Task: estimate the r²SCAN+rVV10 result for the reaction Ge-S + NH3 → Ge-NH2 + H-S of one molecule with one Ge-S bond in amorphous GeS2 (at one 2.15 Å bond picked for a low transition state, with the attacked Ge bonded to 3 S, and the leaving S to 2 Ge at an angle of 105° to the bond) (remark: a learned potential made the glass; other bonds change too; includes a settling of the glass itself).
Answer: ZPE-corrected minus uncorrected reaction energy (both measured from the free gas and the empty glass) -0.02 eV

Task: estimate the r²SCAN+rVV10 result for the reaction O-GaEt2* + O3 → O-GaEt(OOOEt)* (oxidant's insertion; following O-H* + GaEt3 → O-GaEt2* + C2H6; the grafted Ga is bonded to one O and one OH of the surface) on α-cristobalite SiO2(101) with 4.9 Q3 silanols (single Si-OH) per nm² (periodic surface cell, 1.63 nm²).
Answer: ZPE correction to the reaction energy, separated reactants → product 0.14 eV

Q: What does r²SCAN+rVV10 give for the etch step (*Ge)(*Si)(*SiF)GeF + F2(g) → (*Ge)(*Si)GeF2 + *SiF2 (F2 breaking the Ge-Si dimer bond) on Si0.5Ge0.5(100)-(2×1):F (one F per dimer atom) (initial Ge coordination: F 1.75, Si 2.40, Si 2.47, Ge 2.44 Å, 2.47 Å bond broken, cell area 1.22 nm²) (remark: one random arrangement of the alloy)?
A: The zero-point energy correction to the reaction energy relative to the separated reactants is 0.06 eV.

Q: What does r²SCAN+rVV10 give for the etch step *Al + *NH2 + HBr(g) → *Al-Br + NH3(g) (HBr turning NH2 into NH3; once the site has reacted with 1 HBr) on AlN(10-10) surface passivated with one fluorine atom on every top-layer aluminum and one hydrogen atom on every top-layer nitrogen (supercell cross-section 0.93 nm²) (remark: includes the relief of any strain from the step before; the reference surface relaxed to a lower form)?
A: The change in zero-point energy from isolated reactants to isolated products is 0.02 eV.

Task: estimate the r²SCAN+rVV10 result for the reaction H(g) + F* → HF(g) (abstraction by a radical) at a surface Si atom on otherwise H-covered 3C-SiC(001)-2×1 (a neighbouring Si bears H, 1.52 nm² cell).
Answer: zero-point correction to ΔE_rxn, from the separated reactants to the separated products 0.17 eV

Task: estimate the r²SCAN+rVV10 result for the etch step (*Cl)(*O)(*OH)2AlCl2 → the surface without it + AlCl3(g) (AlCl3 leaving; once the site has reacted with 3 HCl) on bare a-Al2O3 (at the Al that starts bonded to O at 1.87, O at 1.94, O at 1.99, Cl at 2.25, Cl at 2.35 and Cl at 2.43 Å, whose 1.94 Å bond breaks, whose 1.87 Å bond breaks, whose 1.99 Å bond breaks, 1.11 nm² cell) (remark: one patch of a glass that a learned potential made).
Answer: zero point correction to the reaction energy (separated products) -0.07 eV

Q: What does r²SCAN+rVV10 give for the reaction Ti-O + HCl → Ti-Cl + H-O of one molecule with one Ti-O bond in amorphous-phase TiO2 (one typical bond, r = 2.02 Å, θ(Ti–O–Ti) = 101°/138° to it, nearest neighbors of attacked Ti: 6 O, of leaving O: 3 Ti) (remark: a learned potential made the glass; other bonds change too; the molecule splits at another bond first; the attacked bond doesn't fully break)?
A: The ZPE-corrected minus uncorrected reaction energy (both measured from the free gas and the empty glass) is 0.16 eV.

Q: What does r²SCAN+rVV10 give for the reaction SiH3* → SiH2* + H* (further dissociation; following SiH4 → SiH3* + H*; the grafted Si is bonded to one Pt of the surface) on clean platinum (111) surface (periodic surface cell, 1.07 nm²) (remark: its electronic state is in doubt)?
A: The change in the calculated reaction energy on including ZPE is -0.05 eV.

Task: estimate the r²SCAN+rVV10 result for the etch step F(g) → F (on its neighbour Si), with the surface's Si-Si parted (the first reaction of F• near the Si-Si chain bond of (*Si)(*SiF)2SiF) on Si(110):F with one F per top Si (1.25 nm^2 surface supercell).
Answer: ZPE correction to the reaction energy (separated reactants → product) 0.06 eV

Q: What does r²SCAN+rVV10 give for the etch step (*Cl)2(*O)2(*OH)Zn → the surface without it + ZnCl2(g) (ZnCl2 leaving; once the site has reacted with 2 HCl) on pristine (10-10) facet of hexagonal wurtzite ZnO (supercell cross-section 1.34 nm²)?
A: The zero point correction to the reaction energy (separated products) is -0.02 eV.

Q: What does r²SCAN+rVV10 give for the reaction In-O + H2 → In-H + H-O of one molecule with one In-O bond in amorphous-phase InGaZnO4 (single 2.2 Å bond chosen for low ETS, 5 O around the attacked In, 2 Zn and 2 In around the leaving O, whose other bonds make 103°, 104° and 105° with this one) (remark: a learned potential made the glass; other bonds change too; reducing the cations instead may be far more favourable; includes a lasting rearrangement of the glass)?
A: The ZPE-corrected minus uncorrected reaction energy (both measured from the free gas and the empty glass) is 0.22 eV.